Simulation summary

Task: estimate the DFT (r2SCAN) result for LiFe2Ni3Sb3 (Imm2).
Answer: magnetization M 0.89 μB per atom

Q: What does r²SCAN+rVV10 give for BiInNbTe5 (P21/m) (remark: the magnetic order is undecided)?
A: The max. atomic moment is 0.69 μ_B, the J_s is 0.00 T, the unsigned degree of spin polarisation at E_F is 0.00 % and the E(lowest non-FM order) − E(FM) is 0.0 meV per magnetic atom.

Task: estimate the r²SCAN+U result for Cu4Mn3FeIn8O20 (P-6m2).
Answer: G 42 GPa and Young modulus 116 GPa

Q: What does DFT (r2SCAN) give for B1 CdS?
A: The mass per unit volume is 5.92 g/cm3, the energy above the lowest-energy combination of other phases is 80 meV/atom and the crystal binding energy relative to isolated atoms is 2.74 eV atom⁻¹.
Experimentally, CdS (P63mc) has a density of 4.82 g/cm³ (300 K) and a cohesive energy of 131.6 kcal/mol.

Task: estimate the DFT (r2SCAN) result for EuHfF7 (P2_1).
Answer: mass per unit volume 5.37 g/cm3, energy above the lowest-energy combination of other phases 18 meV/atom and crystal binding energy relative to isolated atoms 5.66 eV atom⁻¹

Task: estimate the r²SCAN+U result for FeSbO4 (I4_1md).
Answer: heat of formation -1.69 eV atom⁻¹

Q: What does r²SCAN+rVV10 give for CsIn3Te4 (P4/mcc)?
A: The mass per unit volume is 5.83 g/cm3 and the crystal binding energy relative to isolated atoms is 2.98 eV atom⁻¹.

Task: estimate the DFT (r2SCAN) result for MnRu (P-6m2).
Answer: K_0 177 GPa